[r2SCAN+rVV10] monoclinic GeSc₄Te₄ in P2₁/m: formation energy per atom = -1.29 eV/atom
[DFT (r2SCAN)] hexagonal Cr₁₅CsMo₂Nb₁₈Si₈Te₂V₁₂ in P6̄m2: formation energy per atom = -0.24 eV/atom
[r2SCANh] triclinic B₁₆Cu₁₅HOSe₃₁ in P1: formation energy per atom = -0.26 eV/atom
[DFT-PBEsol] trigonal discandium carbide (Sc₂C) in P3̄m1: formation energy per atom = -0.46 eV/atom
[DFT (r2SCAN)] chalcopyrite BeCN2 in I-42d: formation energy per atom = -0.47 eV/atom
[r2SCAN+rVV10] monoclinic CsGa₃Te₃Th₃ in C2/m: formation energy per atom = -1.11 eV/atom
[DFT (r2SCAN)] NaCuS2 in C2/m: formation energy per atom = -0.61 eV/atom
[DFT (r2SCAN)] Sc12V8C19 in R3m: formation energy per atom = -0.62 eV/atom